First-principles data

| Crystal | Symmetry | System | Theory | Remark | Total spin moment per cell [Bohr magnetons] |
|---|---|---|---|---|---|
| ZrSnCl6 | R-3, #148 | neutral Zr vacancy, 32-site supercell | r²SCAN | doubtful | 1.999 |